crystal  symmetry  experiment  method  incompressibility [GPa]
C$_{3}$NbTaW  Imm2  -  PET-OMat-S (machine-learned potential)  310
Nb  Im-3m  bulk modulus = 170.3 GPa (bcc)  DFT (PBEsol)  184
titanium (Ti)  Fm$\bar{3}$m  Ti (P63/mmc): bulk modulus = 107.3 GPa (300 K)  RPBE  101
Ca$_{2}$F$_{6}$Sr  P$\bar{3}$m1  -  PET-MAD-S 1.6 (machine-learned potential)  80